Calculated properties

crystal & system & functional & remark & result \\
\hline
α-quartz SiO2(0001) with 9.7 geminal silanols per nm² & etch step (*O)SiF3 + HF(g) + iPrOH(g) → *OH + CH3(CH(CH3)(OH))(g) + SiF4(g) (HF breaking the last Si-O back bond, with iPrOH as the proton's relay; once the site has reacted with 1 HF), 1.44 nm² cell & HSE06-D3(BJ)//r²SCAN+rVV10 & not checked against measurements & total co-adsorption energy of the two molecules in the initial state, negative for binding -1.39 eV; net reaction energy including product desorption, relative to the separated reactants -0.24 eV; reaction energy from the separated reactants to the adsorbed products, before desorption -0.68 eV; ΔE_des for both gaseous products 0.44 eV \\
β-Si₃N₄(0001) with NH₂ and NH coverages of 6.0 and 6.0 nm⁻² & etch step (*N)2(*NH)Sn(NH2) + HF(g) + H2O(g) → (*N)2(*NH)SnF + H2O(g) + NH3(g) (HF replacing NH2, with H2O as the proton's relay; Sn in place of the reacting Si atom), 1.50 nm² cell & RPBE//r²SCAN+rVV10 & not checked against measurements; a proton is already shared or passed in the adsorbed state & energy change on co-adsorbing the two unreacted molecules (negative means bound) -0.72 eV \\